DFT results

ScCaSe2 [R-3m, rhombohedral], (11-20) face, 7.9 Å thick; r²SCAN; mean distance to the nearest neighbour: 2.706 Å; distance between the film's outermost nuclei: 6.206 Å; shortest distance between two atoms: 2.586 Å
Sn3Ge4C [P3m1], (11-20) surface, 8.1 Å film; r²SCAN; mean distance to the nearest neighbour: 2.356 Å; distance between the film's outermost nuclei: 7.382 Å; shortest distance between two atoms: 1.842 Å